First-principles data

We ran r2SCAN on the Mo1 Ta2 W4(213̄7) surface [No. 166] and found that its electron work function is 4.1 eV.